Relaxed structures from a DFT study of these cases:
- the sublimation In2(dmae)2(Me)4(s) → In2(dmae)2(Me)4(g); molecular crystal
- the sublimation 1/2 In2(dmae)2(Me)4(s) → InC6H16NO(g); molecular crystal
- gaseous In2(dmae)2(Me)4 in the saturated vapor over solid In2(dmae)2(Me)4; molecular crystal
- gaseous InC6H16NO in the saturated vapor over solid In2(dmae)2(Me)4; molecular crystal
- gaseous InC6H16NO, the monomer of In2(dmae)2(Me)4

They can include metastable forms, forms that only their symmetry keeps from distorting, and reference structures, such as a clean host or a free molecule. Many lattices were held, and may come from another functional.

The crystal (InC6H16NO), relaxed in rev-vdW-DF2 with the lattice free:
{"group": "Pna2_1", "cell": {"a": 10.226, "b": 15.503, "c": 11.484}, "sites": [["C", "4a", 0.0283, 0.2687, 0.0796], ["C", "4a", 0.042, 0.9586, 0.4367], ["C", "4a", 0.0446, 0.2383, 0.4313], ["C", "4a", 0.0584, 0.5395, 0.0692], ["C", "4a", 0.0754, 0.3558, 0.9105], ["C", "4a", 0.0989, 0.1388, 0.5849], ["C", "4a", 0.1135, 0.7917, 0.0835], ["C", "4a", 0.1423, 0.7038, 0.438], ["C", "4a", 0.1933, 0.8627, 0.1421], ["C", "4a", 0.2108, 0.6348, 0.3649], ["C", "4a", 0.2126, 0.8809, 0.7666], ["C", "4a", 0.2304, 0.6008, 0.7268], ["H", "4a", 0.0249, 0.8987, 0.3878], ["H", "4a", 0.0353, 0.7368, 0.8765], ["H", "4a", 0.0388, 0.408, 0.8543], ["H", "4a", 0.0455, 0.9427, 0.5301], ["H", "4a", 0.0478, 0.7486, 0.6433], ["H", "4a", 0.0507, 0.6007, 0.117], ["H", "4a", 0.0619, 0.2085, 0.0368], ["H", "4a", 0.063, 0.0862, 0.6407], ["H", "4a", 0.0699, 0.5542, 0.9759], ["H", "4a", 0.0743, 0.7462, 0.1499], ["H", "4a", 0.0896, 0.2934, 0.4781], ["H", "4a", 0.1037, 0.3002, 0.8548], ["H", "4a", 0.1111, 0.298, 0.1262], ["H", "4a", 0.118, 0.7606, 0.3828], ["H", "4a", 0.1187, 0.2085, 0.3744], ["H", "4a", 0.1342, 0.8954, 0.2104], ["H", "4a", 0.1364, 0.9861, 0.41], ["H", "4a", 0.1396, 0.1903, 0.6417], ["H", "4a", 0.1448, 0.504, 0.1003], ["H", "4a", 0.1569, 0.6247, 0.2819], ["H", "4a", 0.163, 0.3792, 0.9563], ["H", "4a", 0.1677, 0.0779, 0.2231], ["H", "4a", 0.171, 0.8946, 0.6801], ["H", "4a", 0.1778, 0.1132, 0.5299], ["H", "4a", 0.1781, 0.7548, 0.0249], ["H", "4a", 0.1838, 0.4003, 0.2676], ["H", "4a", 0.1911, 0.5883, 0.8144], ["H", "4a", 0.1917, 0.1609, 0.8402], ["H", "4a", 0.2061, 0.8112, 0.7837], ["H", "4a", 0.2084, 0.7262, 0.5076], ["H", "4a", 0.2241, 0.331, 0.6884], ["H", "4a", 0.2296, 0.6708, 0.711], ["In", "4a", 0.1209, 0.9535, 0.9067], ["In", "4a", 0.121, 0.534, 0.5906], ["N", "4a", 0.007, 0.8273, 0.0118], ["N", "4a", 0.0248, 0.6693, 0.4954], ["O", "4a", 0.2229, 0.557, 0.4264], ["O", "4a", 0.2401, 0.9215, 0.0589]]}
